Calculated properties

Ni4Co3W (I4/mmm) was studied in EAM (force field), where its average volume per atom equals 11.5 Å^3/atom. Within DFT-r2SCAN, Lu2YLa3O9 (P3m1) (under biaxial strain of -1% in the (10-10) plane) is found to have a strain energy per atom of 0.931 meV/atom and a direction-averaged in-plane stress σip (positive for tension) of -0.875 GPa. Al2Ag5Y (I4/mmm) was studied in SG4, where its average volume per atom equals 17.7 Å^3/atom. Ni5S (P-1) (lattice parameters set to Pd5S values) was studied in PBEsol+DMFT (remark: doubtful: the cells may differ in a second way, such as a distortion that only some of them made, so their differences needn't come from the stated change), where its largest persistent d-electron local moment in the paramagnet equals 0.662 μB, its instantaneous d-shell moment (maximum over sites) equals 1.049 μB and its ratio of the quasiparticle effective mass to the band mass equals 3.199. Ga3Np (P4/mmm) (uniaxial [110] strain of +1.5%) was studied in DFT-PBEsol (remark: not the ground state), where its ⟨ε⊥⟩ equals -0.358 %. Ag3La3Sb4 (I-43d) was studied in LMBJ, where its mh* (harmonic average over directions) equals 0.588 m_0. Within DFT-PBEsol, RuScLi2O6 (Fm-3m) is found to have a softest optical mode frequency at q = 0 (negative if unstable) of -184.8 cm⁻¹. Within DFT (LDA), ScBaTe2F (P4/mmm) is found to have a theoretical band gap Eg of 0.00 eV.